First-principles data

Calculations on a freestanding Hf0.5Zr0.5O2 membrane with (111) faces and 6 cation layers, derived from the polar oIII polymorph (Pca2_1) ([001] polar axis, Hf and Zr on alternating atomic planes, pristine surfaces) with one-shot HSE06 on r²SCAN+rVV10 orbitals and geometries (remark: not checked against measurements; the k-mesh can miss a band edge) yield an ionization potential (IP) on the positive-polarization side of 5.65 eV, an IP (P⁻ surface) of 7.95 eV, an electron affinity (EA) on the face with positive polarisation charge of 2.03 eV, an electron affinity (negative polarization face) of 4.34 eV and a calculated band gap Eg (counting any surface states) of 3.61 eV.

With r²SCAN+rVV10, we obtain for a free-standing (100) film of 6 cation layers cut from polar orthorhombic (Pca21) ZrO2 (polar axis c, with 2 HCl taken up on each face per 26 Å² cell) (remark: the same calculation in HSE06 missed its lab check; sensitive to the arrangement of H; the k-mesh can miss a band edge) a mean bulk-based ionization potential (IP) of the top and bottom surfaces of 8.83 eV.

With r²SCAN+rVV10, we obtain for an isolated HfO2(110) slab of 5 cation layers cleaved from the bulk polar orthorhombic Pmn21 phase (hkl in the 3.4 × 5.1 × 3.8 Å cell setting, NH-for-O substitution at 2 per 47 Å² on each face) (remark: the same calculation in HSE06 missed its lab check; sensitive to the arrangement of H; the k-mesh can miss a band edge) a mean bulk-based ionization potential (IP) of the top and bottom surfaces of 6.22 eV.